Calculated properties

Crystal, System, Functional, Remark, Energy of the heaped or upright form less the flat-lying form [eV]
Re_2/ML-MoTe2 (ML = monolayer), non-reacted adsorption configuration, DFT-PBEsol, the same calculation in r2SCAN+rVV10 missed its lab check; rests on an intact structure that is metastable against reacting with the surface, -0.58
adsorbed Ta2 cluster on an α-cristobalite SiO2(101) slab with areal densities of 2.4 nm⁻² for OSi(CH3)3 and 2.4 nm⁻² for OH, non-reacted adsorption configuration, rev-vdW-DF2, the same calculation in r2SCAN+rVV10 missed its lab check; may include a change of the surface itself; an atom lies within the surface; rests on an intact structure that is metastable against reacting with the surface; the flat form isn't level, 0.58
3-atom Mg cluster adsorbed on Si(111) whose top Si atoms each carry one CH3, non-reacted adsorption configuration, rev-vdW-DF2, the same calculation in r2SCAN+rVV10 missed its lab check, 0.15